Calculated properties

At the DD-r²SCAN + one-dimensional multiphonon theory with HSE06 coupling level, P on Hf's site in monoclinic HfO2 (space group P21/c) (net spin 1 μB at charge 0 and 0 μB at charge -1) (remark: one charge is never the lowest (negative U); the host also self-traps holes; other routes probably dominate; such values missed their lab check badly, and real capture can be far faster) shows a σ_p (direct multiphonon, 300 K, q = -1) of 2.6e-21 cm².